Computed values

LaFeCo2 [R-3m, rhombohedral] / DFT-r2SCAN / wavelength of the reflectance dip 540 nm / reflectivity at the dip wavelength 52 %
Sr2AlSn3 [Cm] / DFT-r2SCAN / wavelength of the reflectance dip 610 nm / reflectivity at the dip wavelength 52 %
Y6BiP2S3 [C2/m, monoclinic] / DFT-r2SCAN / wavelength of the reflectance dip 690 nm / reflectivity at the dip wavelength 15 %
LaCuZnSi2 [I-4m2] / DFT-r2SCAN / wavelength of the reflectance dip 740 nm / reflectivity at the dip wavelength 50 %
TaNbPtAu [P4mm, tetragonal] / DFT-r2SCAN / wavelength of the reflectance dip 410 nm / reflectivity at the dip wavelength 48 %
EuMg2H6 [P4/mmm, tetragonal] / DFT-r2SCAN / wavelength of the reflectance dip 390 nm / reflectivity at the dip wavelength 10 %
Sr4PtCu3 [Pmm2, orthorhombic] / DFT-r2SCAN / wavelength of the reflectance dip 410 nm / reflectivity at the dip wavelength 38 %
GdRu3B2 [P6/mmm, hexagonal] / DFT-r2SCAN / wavelength of the reflectance dip 540 nm / reflectivity at the dip wavelength 42 %
Hf3Rh2Pd [P4/mmm, tetragonal] / DFT-r2SCAN / wavelength of the reflectance dip 460 nm / reflectivity at the dip wavelength 25 %
PaRuP [P-6m2, hexagonal] / DFT-r2SCAN / wavelength of the reflectance dip 740 nm / reflectivity at the dip wavelength 49 %
L21 Cu2HfAl / DFT-r2SCAN / wavelength of the reflectance dip 440 nm / reflectivity at the dip wavelength 34 %
Sc2AuZn16 [R3m, rhombohedral] / DFT-r2SCAN / wavelength of the reflectance dip 620 nm / reflectivity at the dip wavelength 54 %
Ag2Zn8Al [C2/m, monoclinic] / DFT-r2SCAN / wavelength of the reflectance dip 400 nm / reflectivity at the dip wavelength 74 %
DyCuSi [P63/mmc] / DFT-r2SCAN / wavelength of the reflectance dip 460 nm / reflectivity at the dip wavelength 30 %
YSc2S4 [Cmcm, orthorhombic] / DFT-r2SCAN / wavelength of the reflectance dip 660 nm / reflectivity at the dip wavelength 10 %
Y3Ni2B2N3 [I4/mmm, tetragonal] / DFT-r2SCAN / wavelength of the reflectance dip 470 nm / reflectivity at the dip wavelength 28 %
La2RuPt3Si4 [P-4m2, tetragonal] / DFT-r2SCAN / wavelength of the reflectance dip 460 nm / reflectivity at the dip wavelength 43 %
La6CoRh2Ir [R3] / DFT-r2SCAN / wavelength of the reflectance dip 420 nm / reflectivity at the dip wavelength 49 %
Ba2AgIn4Sn3 [P-4m2, tetragonal] / DFT-r2SCAN / wavelength of the reflectance dip 650 nm / reflectivity at the dip wavelength 55 %
Au2Zn3Al [Cmcm, orthorhombic] / DFT-r2SCAN / wavelength of the reflectance dip 600 nm / reflectivity at the dip wavelength 51 %
Hf2MnCo [Fm-3m, cubic] / DFT-r2SCAN / wavelength of the reflectance dip 550 nm / reflectivity at the dip wavelength 48 %
Ti2PTe [R3m, rhombohedral] / DFT-r2SCAN / wavelength of the reflectance dip 610 nm / reflectivity at the dip wavelength 39 %
Ba4Zn [Pm-3m, cubic] / DFT-r2SCAN / wavelength of the reflectance dip 460 nm / reflectivity at the dip wavelength 46 %
C1b MgAgAs / DFT-r2SCAN / wavelength of the reflectance dip 450 nm / reflectivity at the dip wavelength 32 %
BaCa2IrO5 [Immm] / DFT-r2SCAN / wavelength of the reflectance dip 560 nm / reflectivity at the dip wavelength 11 %
Sc2Ru5GaB2 [P4/mbm, tetragonal] / DFT-r2SCAN / wavelength of the reflectance dip 540 nm / reflectivity at the dip wavelength 37 %
Y2Mg3Cu9 [C222, orthorhombic] / DFT-r2SCAN / wavelength of the reflectance dip 470 nm / reflectivity at the dip wavelength 51 %
Ag3Te2 [P4mm] / r²SCAN+rVV10 / wavelength of the reflectance dip 690 nm / reflectivity at the dip wavelength 15 %
Nb5Te [Cmmm, orthorhombic] / DFT-r2SCAN / wavelength of the reflectance dip 400 nm / reflectivity at the dip wavelength 53 %
Cu3Zn2Ga [Cmmm, orthorhombic] / DFT-r2SCAN / wavelength of the reflectance dip 570 nm / reflectivity at the dip wavelength 56 %
YbAg [Pm-3m] / DFT-r2SCAN / wavelength of the reflectance dip 600 nm / reflectivity at the dip wavelength 49 %
PdZn2 [Cmcm, orthorhombic] / DFT-r2SCAN / wavelength of the reflectance dip 410 nm / reflectivity at the dip wavelength 40 %